Computed values

[r2SCAN+U] Cu1 O3 Ti1 (P-1): density = 5.01 g/cc, E_compound − E_competing phases = 55 meV/atom